1. vitreous Ta3N5, reaction Ta-N + H2 → Ta-H + H-N of one molecule with one Ta-N bond, bond selected as typical, Ta–N distance 2.18 Å, first shell of 6 N for the attacked Ta and 3 Ta for the leaving N, Ta–N–Ta angles involving the bond 92°, 95°: transition-state theory on r2SCAN+rVV10 (remark: not checked against measurements; a learned potential made the glass; includes the molecule's move from another atom, where it may react more easily; the attacked bond doesn't fully break; no tunnelling or back reaction) lg A at 25 °C (prefactor A in s⁻¹, incl. ZPVE contribution) 14.1, lg A at 400 °C (prefactor A in s⁻¹, incl. ZPVE contribution) 13.5, lg A at 900 °C (prefactor A in s⁻¹, incl. ZPVE contribution) 13.2
2. Zn2SnO4 (P4122) with 12.5% of the Sn sites occupied by W (1.5×10²¹ cm⁻³), neutral dopants arranged periodically, fixed undoped r2SCAN cell, without spin-orbit interaction: HSE06 on r2SCAN geometries (remark: not checked against measurements) mag. moment/dopant 2 μB, μ(W) 1.56 μB, moment carried by the atoms neighbouring tungsten 0.06 μB
3. amorphous ternary oxide containing indium and gallium in a mole ratio of 3 to 1, O atom (bonded to 3 In and 1 Ga; 2.90 Å from the defect) (the lower in coupling of 2 such) at an O vacancy (charge 0; the missing O was bonded to 3 In and 1 Ga; nearest metals Ga at 1.6 Å, In at 2.0 Å, In at 2.3 Å, In at 2.7 Å and Ga at 3.4 Å): HSE06 on r2SCAN geometries (remark: such values missed their lab check; a learned potential made the glass; it may ionize in a larger cell) ¹⁷O QCC (C_Q) -3.19 MHz
4. Si on Ga's site near the interface of Si3N4 on the polar faces of GaN, 4.0 Å into the GaN from interface 2, the N face, (000-1), of GaN against Si3N4, at a site bonded to 4 N, Fermi level at the VBM of GaN, against Si and α-Ga: HSE (remark: one site in one model; a hybrid's energy for a metal is a doubtful reference; not checked against measurements) E_form(q = +1) -3.32 eV
5. Si DB with 3 O back-bonds near a nitrided SiO2/Si0.75Ge0.25(110) interface (Si0.75Ge0.25 strained to Si), 6.1 Å into the amorphous SiO2 from interface 1, total charge 0, reaction: Si• + H2O → Si-OH + H: RPBE (remark: one path at one site in one model; the bonds that change differ from those named; only one step of a longer route, starting from an intermediate; the products have a lower arrangement; not checked against measurements) energy of the transition state relative to the final state 0.61 eV
6. o-hafnium oxide (space group Pca21), silicon replacing hafnium paired with titanium replacing hafnium, charge -1, C1 symmetry, atom: the defect's Si, with 6 O as neighbours: r²SCAN maximum eigenvalue of the atom's 3×3 on-site Hessian block (all other atoms frozen) 27.4 eV/Å², on-site force constant along the intermediate principal axis (all other atoms fixed) 17.6 eV/Å², on-site force constant along the softest direction (all other atoms fixed) 15.3 eV/Å²
7. ordered Hf0.5Zr0.5O2 (space group Pc), lanthanum replacing zirconium paired with an oxygen monovacancy, polar orthorhombic, layer-by-layer Hf/Zr ordering on (001), defect charge -3, O site (nearest neighbors: 2 Zr at 2.04–2.16 Å, 1 Hf at 2.13 Å): r²SCAN (remark: such values missed their lab check) initial-state O 1s core-level shift ΔE_B with respect to the perfect crystal for the atom at 2.4 Å from the defect centre -0.56 eV, initial-state O 1s core-level shift ΔE_B with respect to the perfect crystal for the atom at 2.6 Å from the defect centre -0.53 eV, initial-state O 1s core-level binding-energy shift relative to the perfect crystal (single atom 2.7 Å from the defect center, lower value of the 2 inequivalent sites at that distance) -0.64 eV, initial-state O 1s core-level binding energy shift relative to the pristine crystal for an atom 2.7 Å from the defect center (higher value of 2 inequivalent site types at that distance) -0.11 eV, initial-state O 1s core-level shift ΔE_B with respect to the perfect crystal for the atom at 2.9 Å from the defect centre -0.58 eV, initial-state O 1s core-level binding-energy shift relative to the perfect crystal, averaged over 2 atoms 3.0 Å from the defect center -0.33 eV
8. amorphous ternary oxide containing indium and gallium in a mole ratio of 1 to 1, O atom (bonded to 1 In and 2 Ga; 2.66 Å from the defect) at an O vacancy (charge 0; the missing O was bonded to 2 In and 2 Ga; nearest metals Ga at 1.3 Å, In at 1.9 Å, In at 2.2 Å, Ga at 2.6 Å and Ga at 3.6 Å): HSE06 on r2SCAN geometries (remark: such values missed their lab check; a learned potential made the glass) ¹⁷O QCC (C_Q) 5.73 MHz
9. amorphous oxide with a metal composition of In:Ga:Zn = 1:2:1, Ga atom (with a share of the trapped electrons; neighbours O at 1.88, 1.89 and 1.92 Å; nearest metal Zn at 2.35 Å; 3.81 Å from the defect) at interstitial H (charge -1; as a hydroxyl; nearest metals Ga at 2.2 Å, Zn at 2.4 Å, Zn at 2.5 Å, Ga at 2.5 Å and Zn at 2.6 Å): LAK on r2SCAN geometries (remark: such values missed their lab check; a learned potential made the glass; metals trap two of the electrons, and in HSE06 such forms are almost never as stable as charge +1; includes a lasting rearrangement of the glass) gallium-71 quadrupolar coupling C_Q -21.9 MHz, EFG tensor asymmetry 0.46
10. a-InGaZnO4 at a low density of 5.24 g/cm³, In atom (bonded to 6 O; 2.83 Å from the defect) at interstitial H (charge +1; as a hydroxyl; nearest metals Ga at 2.4 Å, Ga at 2.6 Å, In at 2.8 Å, In at 3.1 Å and Zn at 3.3 Å): r²SCAN (remark: not checked against measurements; a learned potential made the glass; includes a lasting rearrangement of the glass; without the cell's charged background, about 0.2 eV higher per unit of positive charge; with the core hole its sign may differ) initial-state ΔBE(In 1s) vs. the In mean in the defect-free film -0.09 eV, change in the atom's initial-state In 1s binding energy on introducing the defect 0.13 eV
11. H adatom on single-layer 1T-PtS2: r2SCAN+rVV10 (remark: this method missed its lab check on barriers) minimum activation energy for surface diffusion by hopping 0.732 eV
12. silicon dangling bond with two Si neighbors and one O neighbor, near the interface between Si(001) and HfSiO4, 0.7 Å into the Si from interface 1, the upper (001) face of Si against HfSiO4, total charge 0, reaction: among the atoms of Si• + HCl, a step that breaks O-Hf and O-H and forms Si-H and Si-Cl: HISS (remark: one path at one site in one model; not checked against measurements) energy of the reaction-path end point relative to the neutral dangling bond and HCl at infinite separation -0.01 eV
13. thermal ALD of Ru on Ru(10-11) from Ru(C2H5)Cp(CO)2, then O2, then H2, doses: 10 Pa for 2 s then 100 Pa for 10 s then 100 Pa for 10 s, with 5 s purges: a mean-field microkinetic model on RPBE//rev-vdW-DF2 (worse than guessing on published processes) (remark: this model missed its lab check; the model has no sink for the precursor's carbon, so any that stays limits growth; saturation is unsure, as dense layers rebuild the surface; self-limited growth) net growth per cycle (GPC) of Ru at 200 °C 0.69 atoms/nm², net growth per cycle (GPC) of Ru at 300 °C 0.53 atoms/nm²
14. monoclinic zirconia (space group P21/c), carbon replacing oxygen paired with scandium replacing zirconium, charge 0, spin 1/2, on the O site with 3 Zr at a mean 2.09 Å, about C1 symmetry, nucleus: Zr with 6 O at 2.11 to 2.29 Å and 1 C at 2.22 Å, 2.22 Å from the atom with the most spin: HSE (remark: this charge is never the stable one) e²qQ/h (⁹¹Zr) -35.6 MHz, asymmetry parameter of the electric-field-gradient (EFG) tensor 0.58, Voronoi atomic spin population ρ 0.015 electrons, PAW-sphere s spin population of the atom 0.003 electrons, integrated p spin density inside the atomic PAW sphere 0.001 electrons, integrated d spin density inside the atomic PAW sphere 0.006 electrons
15. aluminum nitride, zinc replacing aluminum paired with a nitrogen monovacancy, N↑ − N↓ equivalent to 1 μB at q = +1 and 0 μB at q = 0: r²SCAN (remark: this method missed its lab check) (+/0) CTL above the VBM 0.96 eV, (+/0) CTL below the CBM 3.94 eV
16. O vacancy with added H near the Al2O3/In-terminated InAs(001) interface, 0.4 Å into the amorphous Al2O3 from interface 1, the upper cation-terminated (001) face of InAs against Al2O3: HISS (remark: one site in one model; shallow levels aren't counted; the passivant doesn't stay bonded at the defect; includes a wider rearrangement of the stack; its depth differs with its charge) equilibrium charge state with E_F = E_VBM of InAs 3 e, q(E_F = E_CBM), InAs 1 e